Simulation summary

crystal & space group & system & functional & remark & result \\
\hline
wurtzite GaN & - & Rh at the Ga position, charge -1, spin 3/2, about C3v symmetry, nucleus: N with 3 Ga at 1.90 Å and 1 Rh at 2.13 Å, 2.13 Å from the atom with the most spin, mean of 4 alike & r²SCAN on HSE06 geometries & in a test radical the isotropic part was over 25% off the all-electron value & isotropic ¹⁴N hyperfine coupling a 9.93 MHz; axial ¹⁴N hyperfine coupling b (A∥ = a + 2b) 1.93 MHz \\
h-BN & - & Be–vacancy complex (Be_B–Va_B), at the measured lattice, charge -1, spin 1/2, about C1 symmetry, nucleus: N with 3 B at 1.43 to 1.45 Å, 2.36 Å from the atom with the most spin & PBEsol on HSE06 geometries & - & isotropic ¹⁴N hyperfine coupling a 12.6 MHz; axial ¹⁴N hyperfine coupling b (A∥ = a + 2b) 3.07 MHz; quadrupole coupling eQVzz/h of ¹⁴N 0.35 MHz; net spin on the atom (in its Voronoi cell) 0.050 electrons \\
wurtzite AlN & P63mc & S on N's site next to Ti on Al's site, charge +1, spin 1/2, about Cs symmetry, nucleus: N with 3 Al at 1.86 to 1.88 Å and 1 Ti at 1.99 Å, 1.99 Å from the atom with the most spin, mean of 2 alike & HSE06 & - & isotropic ¹⁴N hyperfine coupling a -2.09 MHz; axial ¹⁴N hyperfine coupling b (A∥ = a + 2b) 1.45 MHz; quadrupole coupling eQVzz/h of ¹⁴N -0.71 MHz; field-gradient asymmetry η 0.50; net spin on the atom (in its Voronoi cell) 0.027 electrons; net s spin on the atom (in its PAW sphere) -0.001 electrons \\